First-principles data

We ran r²SCAN on tetragonal InCoTiHf (P4mm) and found that its DOS at E_F with SOC is 0.48 per eV per atom.
We ran r²SCAN on hexagonal Zn6Au3Sr2 (P-62m) and found that its DOS at E_F with SOC is 0.39 per eV per atom.
We ran r²SCAN+rVV10 on tetragonal In2IrLaTe (P4/mmm) and found that its DOS at E_F with SOC is 0.18 per eV per atom.
When monoclinic Ir4Y5Si14 (P2_1/c) is calculated with r²SCAN, the DOS at E_F with SOC is 0.33 per eV per atom and the binding energy per atom relative to free atoms (SOC included) is 5.63 eV atom⁻¹.
When hexagonal Bi3La5 (P6_3/mcm) is calculated with r²SCAN+rVV10, the DOS at E_F with SOC is 0.73 per eV per atom.
When orthorhombic W14VTi (Cmmm) is calculated with r²SCAN, the DOS at E_F with SOC is 0.34 per eV per atom and the binding energy per atom relative to free atoms (SOC included) is 7.27 eV atom⁻¹.
We ran r²SCAN on Hf2TiFe (Imm2) and found that its DOS at E_F with SOC is 0.72 per eV per atom and its binding energy per atom relative to free atoms (SOC included) is 5.37 eV atom⁻¹.
We ran r²SCAN on MgPt2Zn (Cmmm) and found that its DOS at E_F with SOC is 0.21 per eV per atom and its binding energy per atom relative to free atoms (SOC included) is 4.10 eV atom⁻¹.